DFT results

compound & functional & remark & energy difference between substitutional S and the most stable state of S there [eV] & energy difference between the substitutional S–vacancy pair on Ir sites and the most stable state of S there [eV] & interstitial or interstitialcy S defect energy, with the most stable S state there as zero [eV] \\
\hline
S diffusion along the Σ11 (113)[1-10] symmetric tilt grain boundary in fcc Ir & r2SCAN meta-GGA & this method missed its lab check & 0.00 & 0.50 & 1.41 \\